DFT results

| Compound | Space group | System | Theory | Remark | Result |
|---|---|---|---|---|---|
| amorphous indium-gallium oxide (3:1 In:Ga) | - | Ga atom (bonded to 5 O; 3.61 Å from the defect) at an O vacancy (charge +2; the missing O was bonded to 3 In; nearest metals In at 2.4 Å, In at 2.6 Å, In at 2.8 Å, In at 2.8 Å and Ga at 2.9 Å) | LAK on r2SCAN geometries | such values missed their lab check; a learned potential made the glass; the sign means little, as η is near 1 | ⁷¹Ga quadrupolar coupling constant C_Q -20.9 MHz |
| zircon (ZrSiO4) | - | La_Zr–H_i center, in its lowest form at each charge | HSEsol | the supercell may bias an open shell's anisotropy; not checked against measurements | minimum principal component of the elastic dipole tensor, charge state +2, Fermi level at the valence band maximum (positive for expansion) 22.8 eV; intermediate principal value of the elastic dipole tensor (positive = expansive) for charge state +2, Fermi level at the VBM 27.1 eV; largest elastic dipole eigenvalue at charge +2, Fermi energy at the valence-band maximum (positive if the lattice expands) 38.1 eV |
| the gas-phase dissociation NbCl5(SMe2)⁺ (in loosely held pieces) → NbCl4(SMe2)⁺ + Cl | - | - | ωB97M-V//ωB97X-D3(BJ) | not checked against measurements; DFT may falsely share the charge between the ion's pieces | dissociation energy D_0 1.30 eV |
| wurtzite GaN | P63mc | Li on Ga's site next to Sn on Ga's site, charge 0, spin 1/2, about C1 symmetry, nucleus: N with 4 Ga at 1.95 Å, 2.99 Å from the atom with the most spin | HSE06 | - | smallest-magnitude principal value of the ¹⁴N hyperfine tensor 1.49 MHz; intermediate-magnitude principal value of the ¹⁴N hyperfine tensor 1.50 MHz; largest-magnitude principal value of the ¹⁴N hyperfine tensor 9.41 MHz; core contribution to A_iso(¹⁴N) -2.56 MHz |